Simulation summary

non-crystalline Al-B-Si-Ba-O-N (cation ratio Al:B:Si:Ba = 43:31:18:8, N/(N+O) = 0.34) / r2SCAN with HSE06's shift (remark: a learned potential made the glass) / calculated Tauc optical gap 4.96 eV / real part of the refractive index at 633 nm 1.754
amorphous Ta40Hf35Mg25 oxide / r2SCAN with HSE06's shift (remark: a learned potential made the glass) / calculated Tauc optical gap 5.01 eV / real part of the refractive index at 633 nm 2.021
non-crystalline hafnium zirconium titanium oxide (Zr/(Hf+Zr+Ti) = 0.28, Ti/(Hf+Zr+Ti) = 0.12) / r2SCAN with HSE06's shift (remark: a learned potential made the glass) / calculated Tauc optical gap 4.42 eV / real part of the refractive index at 633 nm 2.160
non-crystalline Al0.54B0.34Si0.12Ox / r2SCAN with HSE06's shift (remark: a learned potential made the glass) / calculated Tauc optical gap 6.51 eV / real part of the refractive index at 633 nm 1.584